DFT results

PBEsol on HSE06 geometries run on beta-Si3N4 in P63/m, Tc on Si's site, charge +2, spin 1/2, about Cs symmetry finished: total spin population on the N atoms = 0.33 electrons, total spin population on the Si atoms = 0.07 electrons, total spin population on the Tc atoms = 0.60 electrons